DFT results

We ran r2SCAN on ZnPt4Sc3 (space group P4/mmm, No. 123) and found that its width of hyperbolic range is 0.00 eV and its mean interband ε2 from 800 to 2500 nm is 24.